When a shorted capacitor of tetragonal (P4mm) PbTiO3 (001) on SrO-ended SrRuO3(001) and under Au(001) (17 cation planes thick, ending in TiO2, cubic perovskite SrRuO3 and fcc Au strained to fit the film, abrupt single-domain model, polarized away from the top interface, planes counted from the interface that the polarization points away from) is calculated with r²SCAN+rVV10 (remark: not checked against measurements; the top electrode is strained by up to 5.7%), the PDOS of cation plane 13 at the Fermi level is 0.045 per eV per cation, the PDOS of cation plane 14 at the Fermi level is 0.0020 per eV per cation, the PDOS of cation plane 15 at the Fermi level is 0.27 per eV per cation, the PDOS of cation plane 16 at the Fermi level is 0.0038 per eV per cation and the PDOS of cation plane 17 at the Fermi level is 0.19 per eV per cation.
When an O atom (bonded to 1 In, 2 Ga and 1 Zn; 3.51 Å from the defect) at interstitial H (charge +1; as a hydroxyl; nearest metals Ga at 2.2 Å, Zn at 2.4 Å, Ga at 2.7 Å, In at 2.8 Å and In at 2.9 Å) in amorphous mixed oxide of indium, gallium and zinc in the atomic proportions 1:4:1 is calculated with r2SCAN (remark: not checked against measurements; a learned potential made the glass; without the cell's charged background, about 0.2 eV higher per unit of positive charge; with the core hole its sign may differ), the initial-state O 1s binding energy relative to the average for oxygen in the defect-free film is 0.10 eV and the ΔEB(O 1s, initial state) with respect to the same site in the defect-free cell is 0.14 eV.
We ran RPBE//r²SCAN+rVV10 on the reaction ZrBr2* + F* + HBr(g) → ZrBr3* + HF(g) at a top Zr atom (originally bonded to 6 F; already out on the surface, 6.4 Å from its lattice site) on fluorinated monoclinic ZrO2(-111) surface at a F coverage of 18.0 nm⁻² (in a rebuilt form of the surface, 1.33 nm² cell) (remark: not checked against measurements; the surface has many rebuilt forms, and lower ones may exist; the surface is metastable, as it has a lower form) and found that its reaction energy of the ligand uptake step is 0.35 eV.
When an N atom (bonded to 2 C and Si, and to Zr of the surface; one of 2 alike) of intact adsorbed SiH(NMe2)3 on bare (-111) surface of monoclinic ZrO2 (coverage 0.75 per nm²) is calculated with HSE06 ΔSCF on r²SCAN+rVV10 geometries (remark: its lab check passed, but had no case like this), the N 1s binding energy (referenced to the vacuum level of the adsorbate-free surface, calibrated to one measured line) is 403.00 eV.